DFT results

r2SCAN run on Zr4GaN2 (Cmcm) finished: minimum Zr–N interatomic distance = 2.26 angstrom, minimum Zr–Ga interatomic distance = 2.70 angstrom
r2SCAN run on monoclinic In2Cu2SeS3 (C2, no. 5) finished: minimum Cu–S interatomic distance = 2.30 angstrom, minimum Cu–Se interatomic distance = 2.46 angstrom, minimum In–S interatomic distance = 2.49 angstrom
r2SCAN run on SrAl12O19 (P63/mmc) finished: minimum Al–O interatomic distance = 1.75 angstrom, minimum Sr–O interatomic distance = 2.74 angstrom
r²SCAN+rVV10 run on orthorhombic Ti2Ag2P2S11 (Pnma, no. 62) finished: minimum P–S interatomic distance = 2.00 angstrom, closest S–S contact distance = 2.03 angstrom, minimum Ti–S interatomic distance = 2.31 angstrom, minimum Ag–S interatomic distance = 2.56 angstrom
r²SCAN+rVV10 run on rhombohedral ordered GeTe0.25Se0.75 (R3m, no. 160) finished: minimum Ge–Se interatomic distance = 2.61 angstrom, minimum Ge–Te interatomic distance = 2.81 angstrom
r²SCAN+U+rVV10 run on rhombohedral MnCo3O8 (R-3m, no. 166) finished: minimum Co–O interatomic distance = 1.87 angstrom, minimum Mn–O interatomic distance = 1.89 angstrom
r²SCAN+rVV10 run on BaCaNi (C2/m) finished: closest Ni–Ni contact distance = 2.36 angstrom, minimum Ca–Ni interatomic distance = 2.93 angstrom, minimum Ba–Ni interatomic distance = 3.06 angstrom
r²SCAN+rVV10 run on monoclinic Nb2PbTl2O7 (C2/m, no. 12) finished: minimum Nb–O interatomic distance = 1.85 angstrom, minimum Tl–O interatomic distance = 2.58 angstrom, minimum Pb–O interatomic distance = 2.76 angstrom
r2SCAN run on monoclinic Nb8Cu2O21 (C2/m, no. 12) finished: minimum Nb–O interatomic distance = 1.77 angstrom, minimum Cu–O interatomic distance = 2.08 angstrom
r²SCAN+U run on tetragonal CoSb2O6 (P42/mnm, no. 136) finished: minimum Sb–O interatomic distance = 1.98 angstrom, minimum Co–O interatomic distance = 2.05 angstrom
r²SCAN+rVV10 run on In2ZrI4Cl2 (C2/m) finished: minimum Zr–Cl interatomic distance = 2.42 angstrom, minimum Zr–I interatomic distance = 2.88 angstrom, minimum In–I interatomic distance = 3.43 angstrom
r²SCAN+rVV10 run on tetragonal BiLiO2 (P4/nmm, no. 129) finished: minimum Li–O interatomic distance = 1.93 angstrom, minimum Bi–O interatomic distance = 2.02 angstrom
r²SCAN+rVV10 run on monoclinic CdPb2O2I2 (C2/m, no. 12) finished: minimum Cd–O interatomic distance = 2.17 angstrom, minimum Pb–O interatomic distance = 2.29 angstrom, minimum Cd–I interatomic distance = 3.07 angstrom
r2SCAN run on monoclinic FeSbTe (P21/c, no. 14) finished: minimum Fe–Sb interatomic distance = 2.55 angstrom, minimum Fe–Te interatomic distance = 2.57 angstrom
r²SCAN+rVV10 run on Hg2TeS (P-4m2) finished: minimum Hg–S interatomic distance = 2.60 angstrom, minimum Hg–Te interatomic distance = 2.79 angstrom
r²SCAN+rVV10 run on ZnIn2F4 (P21/m) finished: minimum Zn–F interatomic distance = 1.87 angstrom, minimum In–F interatomic distance = 2.39 angstrom
r2SCAN run on BaZnAsF (P4/nmm) finished: minimum Zn–As interatomic distance = 2.58 angstrom, minimum Ba–F interatomic distance = 2.63 angstrom
r²SCAN+rVV10 run on monoclinic PuS2Br2 (C2/m, no. 12) finished: closest S–S contact distance = 2.04 angstrom, minimum Pu–S interatomic distance = 2.75 angstrom, minimum Pu–Br interatomic distance = 2.86 angstrom
r²SCAN+rVV10 run on NaMgSb (P4/nmm) finished: minimum Mg–Sb interatomic distance = 2.88 angstrom, minimum Na–Sb interatomic distance = 3.15 angstrom
r²SCAN+rVV10 run on triclinic BaSb2F12 (P-1, no. 2) finished: minimum Sb–F interatomic distance = 1.85 angstrom, minimum Ba–F interatomic distance = 2.76 angstrom
r2SCAN run on monoclinic Cr4La3SrO12 (Cm, no. 8) finished: minimum Cr–O interatomic distance = 1.93 angstrom, minimum La–O interatomic distance = 2.43 angstrom, minimum Sr–O interatomic distance = 2.50 angstrom
r2SCAN run on orthorhombic CuGe2As3 (Imm2, no. 44) finished: minimum Cu–As interatomic distance = 2.34 angstrom, minimum Ge–As interatomic distance = 2.42 angstrom
r²SCAN+U+rVV10 run on monoclinic HfCoCl6 (C2/c, no. 15) finished: minimum Co–Cl interatomic distance = 2.45 angstrom, minimum Hf–Cl interatomic distance = 2.45 angstrom
r²SCAN+rVV10 run on orthorhombic MnF5 (Pnma, no. 62) finished: minimum Mn–F interatomic distance = 1.69 angstrom
r²SCAN+rVV10 run on CaInI2Br (P21/m) finished: minimum Ca–Br interatomic distance = 2.82 angstrom, minimum Ca–I interatomic distance = 3.10 angstrom, minimum In–Br interatomic distance = 3.14 angstrom
r2SCAN run on monoclinic TaON (C2/m, no. 12) finished: minimum Ta–N interatomic distance = 1.91 angstrom, minimum Ta–O interatomic distance = 1.91 angstrom
r²SCAN+rVV10 run on monoclinic PdAgBr4 (C2/c, no. 15) finished: minimum Pd–Br interatomic distance = 2.49 angstrom, minimum Ag–Br interatomic distance = 2.79 angstrom
r²SCAN+rVV10 run on orthorhombic Pb2HCl5 (Cmcm, no. 63) finished: minimum H–Cl interatomic distance = 1.55 angstrom, minimum Pb–Cl interatomic distance = 2.73 angstrom
r2SCAN run on orthorhombic Cu3Sr2O5 (Cmmm, no. 65) finished: minimum Cu–O interatomic distance = 1.89 angstrom, minimum Sr–O interatomic distance = 2.62 angstrom
r2SCAN run on WC-type ZrTe finished: minimum Zr–Te interatomic distance = 2.93 angstrom
r²SCAN+rVV10 run on orthorhombic C18H10FeN6Pd (Pnnm, no. 58) finished: minimum C–H interatomic distance = 1.07 angstrom, minimum C–N interatomic distance = 1.16 angstrom, closest C–C contact distance = 1.21 angstrom, minimum Fe–N interatomic distance = 1.89 angstrom, minimum Pd–C interatomic distance = 1.98 angstrom
r²SCAN+U run on monoclinic FeO (C2/c, no. 15) finished: minimum Fe–O interatomic distance = 2.05 angstrom